Simulation summary

CF3C(O)O adsorbed on Rh(111) by rev-vdW-DF2 => q_Bader(ads) -0.58 e, ΔΦ upon adsorption (1 adsorbate per 1.01 nm²) 0.37 eV, highest harmonic vibrational frequency of the adsorbate 1537 1/cm
star-C4 adsorbed on Ru/Si-terminated CsCl-type RuSi(110), star-C4: three bare carbon atoms around a fourth by rev-vdW-DF2 => q_Bader(ads) -3.39 e, ΔΦ upon adsorption (1 adsorbate per 0.97 nm²) 0.09 eV, highest harmonic vibrational frequency of the adsorbate 1079 1/cm
Hf(CH3)2 adsorbed on Hf/N-terminated HfN(100) by rev-vdW-DF2 => q_Bader(ads) -0.26 e, ΔΦ upon adsorption (1 adsorbate per 1.03 nm²) -0.06 eV, highest harmonic vibrational frequency of the adsorbate 3009 1/cm
BH3 on fluorinated alpha-Al2O3(0001) with 15.3 bridge-bonded F per nm², non-dissociative adsorption, θ = 0.73 nm⁻² by r²SCAN+rVV10 => total Bader charge summed over the adsorbate atoms, net of nuclear charge 0.00 e, vacuum energy level shift on adsorption 0.11 eV
CO on the Co/Si-terminated (100) surface of CoSi at an initial SiCl coverage of 9.4 nm⁻², slab area 1.17 × 10⁻¹⁴ cm² per cell by rev-vdW-DF2 (remark: the layer rearranges into a higher form than its reference, and a lower one may exist) => q_Bader(ads) -0.26 e, adsorption-induced work function change -0.01 eV, highest harmonic vibrational frequency of the adsorbate 1990 1/cm
adsorbed SiH3 on the Ni/Si-terminated (111) surface of NiSi at a cyclopentadienyl precoverage of 1.3 nm⁻², slab area 1.54 × 10⁻¹⁴ cm² per cell by rev-vdW-DF2 => q_Bader(ads) -0.06 e, adsorption-induced work function change 0.10 eV, highest harmonic vibrational frequency of the adsorbate 2134 1/cm
SiHOCH3 adsorbed on the Si-terminated TaSi2(10-12) surface by rev-vdW-DF2 (remark: the surface itself rearranges) => q_Bader(ads) -0.28 e, ΔΦ upon adsorption (1 adsorbate per 1.53 nm²) -0.27 eV, highest harmonic vibrational frequency of the adsorbate 3025 1/cm
CF2 on clean C54-TiSi2(001), non-dissociative adsorption, θ = 0.64 nm⁻² by r²SCAN+rVV10 (remark: a lower site may have been missed; the thin slab distorts; the surface is metastable, as it has a lower form; at best metastable, as a reacted form is lower in r2SCAN+rVV10) => total Bader charge summed over the adsorbate atoms, net of nuclear charge -1.74 e, work function change upon adsorption 0.11 eV
MoO(PhEt) adsorbed on Mo(110), PhEt: ethylbenzene by rev-vdW-DF2 => q_Bader(ads) -1.88 e, ΔΦ upon adsorption (1 adsorbate per 1.75 nm²) -0.71 eV, highest harmonic vibrational frequency of the adsorbate 3068 1/cm
CCHCHCCCHCC on Ir(211) by rev-vdW-DF2 => q_Bader(ads) -1.04 e, ΔΦ upon adsorption (1 adsorbate per 1.09 nm²) -0.73 eV, highest harmonic vibrational frequency of the adsorbate 3087 1/cm
ring-C6 adsorbed on Ru(10-15), ring-C6: a ring of bare carbon atoms by rev-vdW-DF2 => q_Bader(ads) -1.63 e, ΔΦ upon adsorption (1 adsorbate per 1.35 nm²) 0.20 eV, highest harmonic vibrational frequency of the adsorbate 1062 1/cm
CF on the hydroxylated (-111) facet of monoclinic-phase HfO2 bearing both terminal (2.3 nm⁻²) and bridging (2.3 nm⁻²) OH, non-dissociative adsorption, θ = 0.76 nm⁻² by r²SCAN+rVV10 (remark: at best metastable, as a reacted form is lower in r2SCAN+rVV10) => total Bader charge summed over the adsorbate atoms, net of nuclear charge 0.00 e, vacuum energy level shift on adsorption 0.14 eV, absolute Hirshfeld spin moment of the adsorbate 0.53 Bohr magnetons
SiF4 on a Si(100)-(2×1) slab whose dimers each hold one NH2 and one H, with all NH2 on the same side of the row, non-dissociative adsorption, θ = 0.85 nm⁻² by r²SCAN+rVV10 => total Bader charge summed over the adsorbate atoms, net of nuclear charge -0.12 e, vacuum energy level shift on adsorption 0.58 eV
SiH3(NMe2) adsorbed on hydroxylated anatase TiO2(001), with 4.7 terminal OH per nm², non-dissociative adsorption, θ = 0.78 nm⁻² by r²SCAN+rVV10 (remark: the real surface's reconstruction is left out) => total Bader charge summed over the adsorbate atoms, net of nuclear charge 0.32 e, vacuum energy level shift on adsorption -0.44 eV
Me-amd adsorbed on Al/Rh-terminated RhAl(110), Me-amd: N,N'-dimethylacetamidinate by rev-vdW-DF2 => q_Bader(ads) -0.65 e, ΔΦ upon adsorption (1 adsorbate per 1.01 nm²) -1.19 eV, highest harmonic vibrational frequency of the adsorbate 3068 1/cm
MoO2(HBr)NBr adsorbed on Mo/N-terminated β-Mo2N(001) by rev-vdW-DF2 => q_Bader(ads) -1.80 e, ΔΦ upon adsorption (1 adsorbate per 1.08 nm²) 0.27 eV, highest harmonic vibrational frequency of the adsorbate 2434 1/cm
EtSH adsorbed on hydroxylated wurtzite ZnO(0001), with 5.6 bridging OH per nm², coverage 0.92 per nm², intact by r²SCAN+rVV10 (remark: the slab has an unscreened polarization field; at best metastable, as a reacted form is lower in r2SCAN+rVV10; a bond of the surface opens) => total Bader charge summed over the adsorbate atoms, net of nuclear charge 0.08 e, vacuum energy level shift on adsorption 0.29 eV
LaCp3 adsorbed on α-cristobalite SiO2(101) with 4.9 single silanols per nm², coverage 0.61 per nm², intact by r²SCAN+rVV10 => total Bader charge summed over the adsorbate atoms, net of nuclear charge 0.05 e, vacuum energy level shift on adsorption 0.04 eV
OH on an initially clean (110) surface of RuAl, non-dissociative adsorption, θ = 1.00 nm⁻² by r²SCAN+rVV10 => total Bader charge summed over the adsorbate atoms, net of nuclear charge -0.75 e, work function change upon adsorption -0.39 eV, absolute Hirshfeld spin moment of the adsorbate 0.00 Bohr magnetons
B2H6 on the TiN(111) surface passivated by 1 ML of oxygen in the next nitrogen lattice sites, a third of it O-H groups and the rest bare O, non-dissociative adsorption, θ = 1.08 nm⁻² by r²SCAN+rVV10 (remark: an idealized termination) => total Bader charge summed over the adsorbate atoms, net of nuclear charge -0.01 e, work function change upon adsorption 0.17 eV
CCNH2 adsorbed on Co(0001) by rev-vdW-DF2 => q_Bader(ads) -0.68 e, ΔΦ upon adsorption (1 adsorbate per 0.85 nm²) -0.92 eV, highest harmonic vibrational frequency of the adsorbate 3575 1/cm
atomic H adsorbed on Si-terminated tetragonal MoSi2(112) precovered with 4.0 N(CH3)2 per nm², slab area 1.24 × 10⁻¹⁴ cm² per cell by rev-vdW-DF2 => q_Bader(ads) -0.64 e, adsorption-induced work function change 0.05 eV, highest harmonic vibrational frequency of the adsorbate 1940 1/cm
N2H4 adsorbed on bare W(110), coverage 0.88 per nm², intact by r²SCAN+rVV10 => total Bader charge summed over the adsorbate atoms, net of nuclear charge 0.07 e, work function change upon adsorption -1.25 eV
CH3CHCHC adsorbed on Al-terminated Al3Ti(110) by rev-vdW-DF2 => q_Bader(ads) -2.21 e, ΔΦ upon adsorption (1 adsorbate per 1.4 nm²) -0.18 eV, highest harmonic vibrational frequency of the adsorbate 2999 1/cm
cyclo[C(CH2)CCCHCH] adsorbed on Sc/Si-terminated ScSi(010) (axes c < a < b) by rev-vdW-DF2 => q_Bader(ads) -2.56 e, ΔΦ upon adsorption (1 adsorbate per 1.16 nm²) 0.38 eV, highest harmonic vibrational frequency of the adsorbate 3101 1/cm
atomic H adsorbed on bare θ-TaN(0001), ending in Ta, at an adsorbate coverage of 1.12 per square nanometre by r²SCAN+rVV10 (remark: the surface is metastable, as it has a lower form) => total Bader charge summed over the adsorbate atoms, net of nuclear charge -0.67 e, work function change upon adsorption -0.02 eV, absolute Hirshfeld spin moment of the adsorbate 0.00 Bohr magnetons
SiH3 adsorbed on Si-terminated Mo5Si3(110) by rev-vdW-DF2 => q_Bader(ads) -0.20 e, ΔΦ upon adsorption (1 adsorbate per 1.01 nm²) -0.03 eV, highest harmonic vibrational frequency of the adsorbate 2101 1/cm
SiBrCl2 adsorbed on the Si-terminated Mo3Si(110) surface by rev-vdW-DF2 => q_Bader(ads) -0.43 e, ΔΦ upon adsorption (1 adsorbate per 1.35 nm²) 0.51 eV, highest harmonic vibrational frequency of the adsorbate 483 1/cm
adsorbed N atom on the Si-terminated PtSi(011) surface (axes b < a < c) by rev-vdW-DF2 (remark: the surface itself rearranges) => q_Bader(ads) -1.92 e, ΔΦ upon adsorption (1 adsorbate per 1.58 nm²) 0.19 eV, highest harmonic vibrational frequency of the adsorbate 679 1/cm
atomic O adsorbed on 4H-SiC(0001), with one H on each top Si atom, at an adsorbate coverage of 1.02 per square nanometre by r²SCAN+rVV10 (remark: at best metastable, as a reacted form is lower in r2SCAN+rVV10; a bond of the surface opens) => total Bader charge summed over the adsorbate atoms, net of nuclear charge -1.36 e, vacuum energy level shift on adsorption 0.05 eV, absolute Hirshfeld spin moment of the adsorbate 0.00 Bohr magnetons
CH4 adsorbate on a bare β-Ga2O3(010) slab, non-dissociative adsorption, θ = 0.73 nm⁻² by r²SCAN+rVV10 (remark: the surface is metastable, as it has a lower form) => total Bader charge summed over the adsorbate atoms, net of nuclear charge 0.04 e, vacuum energy level shift on adsorption -0.33 eV
hexane adsorbed on bare Cu(111), non-dissociative adsorption, θ = 0.67 nm⁻² by r²SCAN+rVV10 => total Bader charge summed over the adsorbate atoms, net of nuclear charge -0.06 e, work function change upon adsorption -0.44 eV